Calculated properties

| formula | symmetry | theory | formation energy [eV per atom] |
|---|---|---|---|
| HfNb6Cl18 | R-3 | r²SCAN+rVV10 | -1.73 |
| Cs₂RbCd₂Br₇ | I4/mmm | r²SCAN+rVV10 | -1.56 |
| Pd2GeSb | Pmc21 | DFT-r2SCAN | -0.36 |
| SrEuH2I2 | P4mm | r²SCAN+rVV10 | -1.36 |
| Sc₁₂Cu₆Ga | Im3̄ | DFT-r2SCAN | -0.23 |
| Ni₉SnGe₂ | P4/mmm | DFT-r2SCAN | -0.20 |
| Ti₈RhPd₃ | P4/mmm | DFT-r2SCAN | -0.50 |
| Ho₂CrS₄ | Pca2₁ | DFT-r2SCAN | -1.95 |
| Zr₄GaP | P4/mcc | DFT-r2SCAN | -0.87 |
| Y2Pt4ZnAl3 | P-4m2 | DFT-r2SCAN | -1.13 |
| La₆Zn₂Al | Immm | DFT-r2SCAN | -0.20 |
| CeMnNi₄ | F4̄3m | DFT-r2SCAN | -0.31 |
| Sr₂Zn₃InGa₄ | P4̄m2 | DFT-r2SCAN | -0.42 |
| Co2PtAl3 | P4/mmm | DFT-r2SCAN | -0.69 |
| LaAuO | R3̄m | DFT-r2SCAN | -2.33 |
| Y₂Ni | C2/m | DFT-r2SCAN | -0.26 |
| Ba2MgAu | P4/mmm | DFT-r2SCAN | -0.39 |
| Ti₇GaN₂ | Fm3̄m | DFT-r2SCAN | -0.95 |
| Sc₂RuAl | P4/mmm | DFT-r2SCAN | -0.62 |
| BaZnAl₂ | R3m | DFT-r2SCAN | -0.20 |
| TiPdAl | P63/mmc | DFT-r2SCAN | -0.69 |
| C₉H₁₂N₂O₅ | P2₁ | r²SCAN+rVV10 | -0.47 |
| C12H7Br3O | P-1 | r²SCAN+rVV10 | 0.00 |
| Rh₃Zn₂Al | Cmmm | DFT-r2SCAN | -0.73 |
| Fe₂RhIr | P4/mmm | DFT-r2SCAN | -0.21 |
| Ca2Pt3Al5 | Cmc21 | DFT-r2SCAN | -0.93 |
| CuPtSe₄ | P2/m | DFT-r2SCAN | -0.23 |
| Cs2Sr2AsP | P4mm | r²SCAN+rVV10 | -0.98 |
| Nb₂PtSe₂S₄ | C2/m | r²SCAN+rVV10 | -0.93 |
| Ba8CaB6N12 | Pm-3m | DFT-r2SCAN | -1.24 |
| SrPd2Sn2 | P21/m | DFT-r2SCAN | -0.75 |
| C₇H₅Cl₂N₃ | P1̄ | r²SCAN+rVV10 | 0.05 |